First-principles data

When LaScTcO6 [C2] is calculated with DFT-r2SCAN, the ΔH$_{f}$ is -2.79 eV per atom.
We ran r²SCAN+rVV10 on C$_{16}$H$_{21}$BrO [P2$_{1}$, monoclinic] and found that its avg. Bader vol. (C) is 9.2 Å3, its avg. Bader vol. (H) is 6.9 Å3, its avg. Bader vol. (O) is 13.6 Å3 and its avg. Bader vol. (Br) is 36.2 Å3.
When CsTl2WCl8 [P2/m] is calculated with r²SCAN+U+rVV10 shifted to the HSE06 gap, the calculated absorption onset energy minus bandgap is 0.04 eV, the energy at which direct absorption first reaches 10 per micrometre is 1.55 eV, the direct optical absorption coefficient α at λ = 589 nm is 7.1 per μm and the theoretical maximum power conversion efficiency of a 0.5 μm thick solar cell from direct absorption is 31.6 %.
When elpasolite Cs$_{2}$KFeF$_{6}$ is calculated with r²SCAN+U, the depth of the other spin channel's band edge below the valence band maximum is 0.91 eV and the onset of opposite-spin states above the bottom of the conduction band is 2.84 eV.
We ran DFT-r2SCAN on YRh$_{4}$GaSn$_{2}$ [R$\bar{3}$m, rhombohedral] and found that its nearest-neighbour Rh–Ga distance is 2.41 angstrom, its nearest-neighbour Rh–Sn distance is 2.64 angstrom and its nearest-neighbour Y–Rh distance is 2.99 angstrom.
We ran DFT-HSE06 on InGaIrO$_{6}$ [P$\bar{3}$1c, trigonal] and found that its calculated bandgap is 1.64 eV.
When Ca$_{8}$AuBi$_{5}$ [I$\bar{4}$, tetragonal] is calculated with r²SCAN shifted to the HSE06 gap + spin-orbit coupling, the n$_{o}$(589 nm) is 3.80 and the refractive index along the c axis at 589 nm is 3.58.
We ran DFT-r2SCAN on Y3PtAl3 [C2/m] and found that its number of 4d electrons per yttrium atom in filled states is 1.9, its barycentre of the filled part of the Y 4d band referenced to the Fermi energy is -1.73 eV, its number of 5d electrons per platinum atom in filled states is 9.0, its barycentre of the filled part of the Pt 5d band referenced to the Fermi energy is -3.75 eV, its number of 3p electrons per aluminum atom in filled states is 2.4 and its barycentre of the filled part of the Al 3p band referenced to the Fermi energy is -2.02 eV.